DFT results

DFT-PBEsol run on Au5Al (P-62m) (remark: without LO-TO splitting) finished: highest-frequency Γ mode without LO–TO splitting = 189 cm-1
DD-r2SCANH run on andalusite (Al2SiO5), point defect As(Al) (5-fold site), 1 out of 16 finished: computed widest gap in the density of states around E_F = 6.136 eV, computed energy gap between occupied and unoccupied states = 6.136 eV; vs observed: undoped Al2SiO5 (andalusite, Pnnm): band gap 9.2 eV (300 K, normal-incidence specular reflectance)
DFT-r2SCAN run on Nb4MoGe3 (101) surface (I4/mcm), 11.3 Å thick film finished: surface energy σ = 1.96 J m-2
DFT-PBEsol run on Ti4RuCoCu2 (110) surface (P4mm), 6.5 Å thick film finished: surface energy σ = 2.05 J m-2
r2SCAN+SOC run on V3Ag2 (I4/mmm), (110) surface, 8.5 Å film finished: E_vac − E_F = 4.37 eV
SevenNet-0 (machine-learned potential) run on Pt6Cu5As (001) surface (Immm), 5.9 Å thick film finished: surface energy σ = 1.88 J m-2
DFT-HSE06 run on PtNi3 (R-3m) finished: net spin moment = 0.97 Bohr magnetons per atom; vs observed: Ni0.75Pt0.25 (alloy): saturation moment per atom 0.44 μB
HLE17 run on CaMg6ZnO8 (P4/mmm), point defect V(Mg)^{0} (site 3 of 3), 32-atom simulation cell finished: maximum spin magnetic moment on a single atom = 0.266 μB
DFT (LDA) run on ZrTi4Mn (010) surface (C2/m), 8.9 Å thick film (remark: doubtful: it includes the strain energy of another functional's geometry) finished: surface energy σ = 2.04 J m-2
vdW-DF2 run on Ba3Cr2O8 (R-3m), point defect Fe(Cr), 1 out of 4 finished: DOS near E_F (about ±0.4 eV) = 0.384 states/eV per atom, near-E_F spin polarization = 85.32 %, total spin magnetic moment of the cell = 6.001 μB, maximum spin magnetic moment on a single atom = 2.638 μB
TM run on Cu2ZnSnS4 (I-42m), Nb substituting for Cu, 1 in 10 (remark: doubtful: the moment doesn't fit the electron count, so bands are partly filled on this k-mesh) finished: total spin magnetic moment of the cell = 0.758 μB, maximum spin magnetic moment on a single atom = 0.567 μB
optB88-vdW run on IrSn2 (Fm-3m), point defect In(Sn), 1 out of 16 (remark: doubtful: it includes the strain energy of another functional's geometry) finished: ΔE_sub = 0.02 eV
DFT-PBEsol run on CdHg4Te5 (Imm2) finished: computed energy band gap = 0.00 eV; vs observed: Hg0.8Cd0.2Te (alloy, F-43m): band gap 0.16 eV (298 K, optical absorption)
DFT-HSE06 run on HfIr2In (100) surface (I4/mmm), 6.4 Å thick film (remark: doubtful: it includes the strain energy of another functional's geometry) finished: surface energy σ = 2.26 J m-2
DFT-PBEsol run on Ba2IrNiO6 (Fm-3m), point defect Co(Ni), 1 out of 4 (remark: doubtful: the moment doesn't fit the electron count, so bands are partly filled on this k-mesh) finished: DOS near E_F (about ±0.4 eV) = 0.500 states/eV per atom, near-E_F spin polarization = -7.11 %, total spin magnetic moment of the cell = 20.74 μB, maximum spin magnetic moment on a single atom = 2.705 μB
DFT-PBEsol run on TaNb2CrN2 (P4/nmm), (100) surface, 9.2 Å film finished: DOS near E_F (about ±0.2 eV) = 0.655 states/eV per atom
DD-RSH-CAM run on GaAl5P3Sb3 (Pmm2), point defect Ga(P)^{0} (site 2 of 2), 24-atom simulation cell (remark: doubtful: the moment doesn't fit the electron count, so bands are partly filled on this k-mesh) finished: computed widest gap in the density of states around E_F = 0.293 eV, computed energy gap between occupied and unoccupied states = 0.000 eV, total spin magnetic moment of the cell = 1 μB, maximum spin magnetic moment on a single atom = 0.144 μB
DFT-r2SCAN run on Cd3AlGa2Bi3Te3 (Cm) finished: heat of formation = -0.27 eV atom⁻¹
DFT-PBEsol run on Sr4Al3Ga3 (Amm2) finished: polycrystalline transverse sound velocity = 2.624 km/s, Debye temperature (elastic) = 284.1 K
DFT-PBEsol run on Ac2Cu2O5 (100) surface (C2/m), 12.7 Å thick film finished: surface energy σ = 0.54 J m-2
PBEsol+DMFT run on NbMo2Se6, two-dimensional (2D) nanosheet finished: largest lasting magnetic moment of any d shell in the paramagnetic regime = 0.306 μB, largest instantaneous d-shell magnetic moment = 1.781 μB
DFT-r2SCAN run on HMgOF (Pmn21) (remark: doubtful) finished: m_h* (harmonic average over directions) = 1.700 m₀
PET-OMat-S+D3(BJ) (machine-learned potential) run on Cd4ZnSe2Te3 (R3m) finished: bulk modulus B = 44 GPa
DFT-PBEsol run on VN (110) surface (I41md), 7.5 Å thick film finished: surface energy σ = 3.46 J m-2